DFT results

Compound, Space group, Theory, Remark, Average electron effective mass [m_e]
monoclinic LiLaZrTiO₆, #10, PBE+U, doubtful, 0.82
cubic Pb₂LaNbO₆, #225, SCAN, -, 0.30